With r²SCAN, we obtain for the F–Bi complex (F_i–Bi_Si) in diamond cubic silicon (charge 0, C3v symmetry) a bond length F-Si (at the defect, 64-site cell, one k-point) of 1.721 Å and a net spin moment of 0 μB.